Computed values

We ran HSE06+D3(BJ) on an O dangling bond (backed by two Hf) with F in place of the O near the interface of amorphous HfO2 on monolayer WSe2 (z = 1.0 Å into amorphous HfO₂, with z = 0 at interface 2) (remark: one site in one model) and found that its length of the shortest bond formed by the F atom, with Hf, charge state 0 is 2.038 Å.